With DFT (LDA), we obtain for BaSrTlInI6 (R3) an effective mass of electrons of 0.84 m_e.
Calculations on KIrS2 (P-3m1) with r2SCAN+SOC yield an effective mass of electrons of 0.48 m_e.
With hybrid DFT (HSE06), we obtain for SrTeO4 (P2/c) an effective mass of electrons of 0.52 m_e.
Calculations on Zn2GaPN4 (Pmn21) with hybrid DFT (HSE06) yield an effective mass of electrons of 0.31 m_e.